First-principles data

## MnCr2S4 (manganese thiochromite) (#12), +1.2% uniaxial strain along [010]
PBEsol results
net spin moment: 0.2 μ_B/atom
experimental value: unstrained MnCr2S4 (spinel, Fd-3m): saturation moment per atom 0.181 μB (4.2 K, at 10 kOe)

## Sc3InAlN5 (R3m), +1% biaxial strain in the (0001) plane
PBEsol results
theoretical minimum vertical band gap: 1.330 eV

## Fe2PtNi9 (#123), +2% uniaxial strain along [100], other dimensions held
PBE results
mean NN distance: 2.502 Å
minimum first-shell distance around Pt: 2.561 Å
maximum distance from Pt to its first-shell neighbors: 2.621 Å

## CuPt-ordered InGaSb2 (#160), at 2 GPa
MACE-MPA-0 (machine-learned potential) results
remark: without LO-TO splitting
highest-frequency Γ mode without LO–TO splitting: 205 cm⁻¹